DFT results

clean Rh(111), MoO2Cl2 adsorbed on a full inhibitor layer of (dimethylamino)trimethylsilane (bound by SiMe3(NMe2) → SiC5H14N* + ½ H2; 2.0 per nm²), less one molecule per cell,, 0.99 nm² of surface per supercell
functional: r2SCAN+rVV10
remark: r2SCAN+rVV10's magnetism here may be an artefact
shortest molybdenum–rhodium distance, from the molecule to the surface: 2.64 angstrom
height of the precursor's Mo relative to the undisturbed layer's topmost non-H atom: -2.6 angstrom
net charge of the adsorbed molecule by Bader charge analysis: -0.78 e